Simulation summary

HSE06 hybrid DFT predicts that Pb2Mg2S3Se (Pmm2, orthorhombic) (remark: without LO-TO splitting) has a highest-frequency Γ mode without LO–TO splitting of 338 cm^-1.

r2SCAN meta-GGA gives InAl5N4As2 (R3) (+2.4% biaxial strain in the (0001) plane, other dimensions held) (remark: without LO-TO splitting) a highest-frequency Γ mode without LO–TO splitting of 754 cm^-1.

HSE06 hybrid DFT predicts that chalcopyrite ZnSnAs2 (under uniaxial strain of -2.4% in the [001] direction, other dimensions fixed) (remark: without LO-TO splitting) has a highest-frequency Γ mode without LO–TO splitting of 244 cm^-1.

PET-OMat-S (machine-learned potential) predicts that TaNiCuZn (F-43m, cubic) (remark: without LO-TO splitting) has a highest-frequency Γ mode without LO–TO splitting of 205 cm^-1.

PET-MAD-S 1.6 (machine-learned potential) predicts that Zn5SSe3Te (R3m, rhombohedral) (remark: without LO-TO splitting) has a highest-frequency Γ mode without LO–TO splitting of 315 cm^-1.

DFT (PBEsol) predicts that Ti3Mo5 (Cmmm, orthorhombic) (remark: without LO-TO splitting) has a highest-frequency Γ mode without LO–TO splitting of 278 cm^-1.

CHGNet 0.3.0 (machine-learned potential) gives NiCuSb2 (P-3m1, trigonal) (+1% isotropic strain within the (11-20) plane) (remark: without LO-TO splitting) a highest-frequency Γ mode without LO–TO splitting of 165 cm^-1.

SevenNet-0 (machine-learned potential) gives ZnYScAl (F-43m) (remark: without LO-TO splitting) a highest-frequency Γ mode without LO–TO splitting of 209 cm^-1.

r2SCAN meta-GGA predicts that B3N2P (Imm2, orthorhombic) (remark: without LO-TO splitting) has a highest-frequency Γ mode without LO–TO splitting of 1012 cm^-1.

r2SCAN meta-GGA gives Ti2P2TeSe (Imm2, orthorhombic) (remark: without LO-TO splitting) a highest-frequency Γ mode without LO–TO splitting of 345 cm^-1.

PET-OMat-S (machine-learned potential) gives Heusler MnCo2Si (remark: without LO-TO splitting) a highest-frequency Γ mode without LO–TO splitting of 305 cm^-1.

DFT-LDA gives CaGeTe2 (R-3m, rhombohedral) (remark: without LO-TO splitting) a highest-frequency Γ mode without LO–TO splitting of 205 cm^-1.

r2SCAN meta-GGA gives CaMg3Se4 (Cm, monoclinic) (pressure: 3 GPa) (remark: without LO-TO splitting) a highest-frequency Γ mode without LO–TO splitting of 332 cm^-1.

PET-OMAD-S (machine-learned potential) gives Cu2HgSnS2Se2 (Fmm2, orthorhombic) (remark: without LO-TO splitting) a highest-frequency Γ mode without LO–TO splitting of 301 cm^-1.

MACE-MPA-0 (machine-learned potential) gives Ba2Cu (I4/mmm, tetragonal) (remark: without LO-TO splitting) a highest-frequency Γ mode without LO–TO splitting of 89 cm^-1.

MACE-MPA-0 (machine-learned potential) gives Fe2Pd4CuPt (Cmmm) (remark: without LO-TO splitting) a highest-frequency Γ mode without LO–TO splitting of 231 cm^-1.